Computed values

RbAlHf2O6 [P4/mmm] was studied in MACE-MPA-0 (machine-learned potential), where its K0 equals 146 GPa.

Within r2SCAN, Y4Hf3Ti3O18 [Cm] (remark: doubtful) is found to have an electron effective mass m* of 1.26 m₀.

Within CAM-B3LYP, Sr4Li3AgTe4F4 [#121] (-1% uniaxial strain along [110]) is found to have a theoretical smallest valence-to-conduction band gap at the same k-point of 6.130 eV.

Al4Si3GeO14 [R-3m] (on the lattice of Sc4Si3GeO14) was studied in HSE06, where its theoretical smallest valence-to-conduction band gap at the same k-point equals 4.489 eV and its median optical transition energy E_med equals 12.97 eV.